First-principles data

tetragonal CaAgAl3 (space group I4mm); r2SCAN meta-GGA; absorption cross section per unit volume of a small sphere in water from 400 to 700 nm: 12 μm²/μm³; absorption cross section per unit volume of a small sphere in water from 700 to 1350 nm: 6.2 μm²/μm³
tetragonal CuAu4 (space group I4/mmm); r2SCAN meta-GGA; average Bader volume of Cu: 10.8 Å^3; average Bader volume of Au: 17.7 Å^3
Rb3U2NpTe6 (space group C2/m); r2SCAN+rVV10; maximum spin moment within an atomic sphere: 3.86 μB
monoclinic Cu3Se4 (space group C2/m); r2SCAN meta-GGA; rigidity modulus: 17.7 GPa; Young modulus: 49.4 GPa; negative ratio of transverse to axial strain: 0.39; theoretical density: 6.45 g cm⁻³; incompressibility K: 75.7 GPa; universal elastic anisotropy index: 2.7
monoclinic Ga2Te2S (space group Cc); r2SCAN meta-GGA; bandgap (r2SCAN, SOC not included): 1.33 eV
monoclinic Na2SbBr5 (space group C2); r2SCAN+rVV10; m*_DOS (electrons): 3.2 m_0; N_c at room temperature: 1.4e+20 cm^-3; energy separation between the two lowest conduction bands: 1.70 eV; hole effective mass: 0.97 m_0; valence-band density-of-states effective mass: 2.1 m_0; effective valence band density of states (300 K): 7.4e+19 cm^-3
orthorhombic BaGa2O4 (space group Cmc2_1); r2SCAN+SOC; spin-splitting energy ΔE (VB): 1 meV; CB spin splitting: 0.00 meV
NiAs-type TiS; r2SCAN meta-GGA; magnitude of the S quadrupole coupling constant: 4.27 MHz; highest pure quadrupole resonance frequency of sulfur: 2.13 MHz
NaAlP2S6 (space group Fdd2); r2SCAN meta-GGA; pressure coefficient of the band gap dE_g/dP: -2.6 meV/GPa; calculated ∂E_g/∂(ln V): 0.05 eV; calculated derivative of the smallest direct gap with respect to ln V: -0.76 eV; incompressibility K: 19.3 GPa
BiAlV2O8 (space group P-3m1); r2SCAN meta-GGA; V–O nearest-neighbor distance: 1.63 Å; Al–O nearest-neighbor distance: 1.89 Å; Bi–O nearest-neighbor distance: 2.42 Å
monoclinic Rb2GeCl2F4 (space group C2/m); r2SCAN meta-GGA; average partial charge on rubidium by Bader partitioning: 0.90 e; average partial charge on germanium by Bader partitioning: 2.58 e; average partial charge on chlorine by Bader partitioning: -0.67 e; average partial charge on fluorine by Bader partitioning: -0.76 e
monoclinic Mn6Ge5 (space group C2/m); r2SCAN meta-GGA; E_f: -0.1 eV atom⁻¹